Simulation summary

crystal	case	functional	remark	result
Ir(cyclo[CCH2CH2CHCHCH2CH2CH])Cp adsorbed on Ir(111)	-	r2SCAN+rVV10//rev-vdW-DF2	the same calculation in rev-vdW-DF2 missed its lab check	ΔEf (vs. Ir(s), CH₄(g), H₂(g)) 12.11 eV
SiH₃SiH₂ adsorbed on the (111) face of rhodium with an existing adlayer of 1.9 acac/nm²	1.57 nm² cell, acac: acetylacetonate	r2SCAN+rVV10//rev-vdW-DF2	the same calculation in rev-vdW-DF2 missed its lab check on clean surfaces; a bond is so stretched that an adsorbate may be little more than its pieces; an adsorbed state may be short-lived; the slab's lower magnetic state isn't used	E_f (vs. SiH₄(g), H₂(g)) -4.51 eV
Ru(CO) adsorbed on Ru/Si-terminated CsCl-type RuSi(110)	-	RPBE//rev-vdW-DF2	the same calculation in rev-vdW-DF2 missed its lab check	formation energy relative to Ru(s), CH₄(g), H₂O(g) and H₂(g) 2.67 eV
Mo((CH3)3CN) adsorbed on Mo/Si-terminated tetragonal MoSi2(110)	-	r2SCAN+rVV10//rev-vdW-DF2	the same calculation in rev-vdW-DF2 missed its lab check	formation energy relative to Mo(s), CH₄(g), NH₃(g) and H₂(g) 3.71 eV
Si-terminated tetragonal WSi₂(112) with adsorbed cyclo[CH₂CH₂CH₂CH₂CH₂CH]	-	r2SCAN+rVV10//rev-vdW-DF2	the same calculation in rev-vdW-DF2 missed its lab check	E_f (vs. CH₄(g), H₂(g)) 3.54 eV
CH2C adsorbed on Si-terminated IrSi(011) (axes b < a < c)	-	rev-vdW-DF2	this method missed its lab check	E_f (vs. CH₄(g), H₂(g)) 2.48 eV
Mo(CH₂CHCH₂)(CO) on Mo(110)	-	RPBE//rev-vdW-DF2	the same calculation in rev-vdW-DF2 missed its lab check	formation energy relative to Mo(s), CH₄(g), H₂O(g) and H₂(g) 4.22 eV
F on O's site in amorphous In-Ga-Zn oxide (In:Ga:Zn = 1:3:6)	mean over sites, Fermi level at the conduction band minimum, against ½F2 and ½O2	DD-PBE0	a learned potential made the glass; not checked against measurements	charged-state formation energy (q = +1) -0.06 eV